DFT results

NH$_{2}$/NH$_{3}$-terminated GaN(0001) (3:1, one ligand on every top Ga) after HF adsorption at 1.0 nm⁻², surface unit cell of 1.05 nm² | r2SCAN+rVV10 (remark: from a provisional projection; the polar slab has an unscreened field) | baseline mean ICOHP per surviving Ga–N back bond, prior to modification, surface Ga that goes on to bond 1 added F -5.66 eV | mean ICOHP of the intact Ga–N back bonds after modification, for surface Ga bonded to 1 added F -6.01 eV